Simulation summary

When SnSSe (P3m1, trigonal) (-2.4% equibiaxial strain in (0001)) is calculated with r2SCAN+D3(BJ), the unit cell dimension a is 3.653 Å, the unit cell dimension c is 30.96 Å, the calculated density is 5.330 g/cm3, the average nearest-neighbour interatomic distance is 2.608 Å, the minimum first-shell distance around Sn is 2.568 Å and the maximum first-shell Sn–neighbour separation r$_{max}$ is 2.665 Å. We ran DFT-PBE on MgZnSi$_2$N$_4$ (Pc, monoclinic) and found that its unit cell dimension a is 5.053 Å, its b lattice parameter is 5.292 Å, its unit cell dimension c is 8.148 Å, its calculated density is 3.917 g/cm3, its average nearest-neighbour interatomic distance is 1.832 Å and its conventional-cell β is 128.2 °. Experimentally, unstrained Ti8C5 (trigonal ordered, R-3m) has a = 6.115, c = 14.9 Å. We ran DFT-PBE on Ti$_8$C$_5$ (R-3m, rhombohedral) (-3.6% equibiaxial strain in (0001)) and found that its unit cell dimension a is 5.914 Å, its unit cell dimension c is 15.17 Å, its calculated density is 4.804 g/cm3, its average nearest-neighbour interatomic distance is 2.085 Å, its minimum first-shell distance around C is 2.076 Å and its maximum first-shell C–neighbour separation r$_{max}$ is 2.134 Å. When a 2D sheet of Hf$_2$ZrTaSe$_8$ (+0.5% in-plane uniaxial strain perpendicular to the shortest lattice vector) is calculated with DFT-PBEsol, the unit cell dimension a is 3.632 Å, the b lattice parameter is 12.68 Å, the average nearest-neighbour interatomic distance is 2.623 Å, the geometric thickness (center to center of the outermost atoms) is 3.229 Å, the minimum first-shell distance around Ta is 2.591 Å and the maximum first-shell Ta–neighbour separation r$_{max}$ is 2.601 Å. We ran DFT-PBEsol on ordered GaP$_{0.8}$As$_{0.2}$ (R3m, rhombohedral) and found that its unit cell dimension a is 3.879 Å, its unit cell dimension c is 47.51 Å, its calculated density is 4.404 g/cm3, its average nearest-neighbour interatomic distance is 2.364 Å, its minimum first-shell distance around As is 2.405 Å and its maximum first-shell As–neighbour separation r$_{max}$ is 2.444 Å. When Bi$_2$Sb$_2$S$_3$Se$_3$ (R3m, rhombohedral) (external pressure of 4 GPa) is calculated with PBE+D3(BJ), the unit cell dimension a is 3.942 Å, the unit cell dimension c is 53.32 Å, the calculated density is 6.905 g/cm3, the average nearest-neighbour interatomic distance is 2.752 Å, the minimum first-shell distance around Sb is 2.655 Å and the maximum first-shell Sb–neighbour separation r$_{max}$ is 2.921 Å. We ran DFT-PBEsol on Au$_2$ZnSnS$_4$ (I-42m, tetragonal) and found that its unit cell dimension a is 5.536 Å, its unit cell dimension c is 11.54 Å, its calculated density is 6.636 g/cm3 and its average nearest-neighbour interatomic distance is 2.390 Å. We ran DFT-PBEsol on Na$_2$MnGeS$_4$ (I-42m, tetragonal) (-1.2% equibiaxial strain in (110)) and found that its unit cell dimension a is 7.116 Å, its unit cell dimension c is 6.137 Å, its calculated density is 3.226 g/cm3, its average nearest-neighbour interatomic distance is 2.444 Å, its minimum first-shell distance around S is 2.237 Å and its maximum first-shell S–neighbour separation r$_{max}$ is 2.414 Å. We ran DFT-PBEsol on Hf3ZrMo8 (R3m) (+1.6% biaxial strain in the (0001) plane) and found that its unit cell dimension a is 5.392 Å, its unit cell dimension c is 25.57 Å, its calculated density is 10.79 g/cm3, its average nearest-neighbour interatomic distance is 2.784 Å, its minimum first-shell distance around Hf is 3.072 Å and its maximum first-shell Hf–neighbour separation r$_{max}$ is 3.289 Å. We ran DFT-PBEsol on MgCd2SeTe2 (Cm) and found that its unit cell dimension a is 14.84 Å, its b lattice parameter is 4.486 Å, its unit cell dimension c is 6.309 Å, its calculated density is 5.094 g/cm3, its average nearest-neighbour interatomic distance is 2.669 Å and its conventional-cell β is 115.1 °. In the lab, MoSi2 (I4/mmm) shows a = 3.2, c = 7.861 Å (tetragonal CaC2 type) and a density of 6.3 g/cm³ (theoretical (full) density). When α-molybdenum disilicide (I4/mmm, tetragonal) is calculated with DFT-PBE, the unit cell dimension a is 3.217 Å, the unit cell dimension c is 7.874 Å, the calculated density is 6.198 g/cm3, the average nearest-neighbour interatomic distance is 2.605 Å, the minimum first-shell distance around Si is 2.597 Å and the maximum first-shell Si–neighbour separation r$_{max}$ is 2.640 Å. Measurements on InSe (phase not stated) find a density of 5.55 g/cm³. When rock-salt indium monoselenide is calculated with DFT-PBEsol, the unit cell dimension a is 5.803 Å, the calculated density is 6.588 g/cm3 and the average nearest-neighbour interatomic distance is 2.901 Å.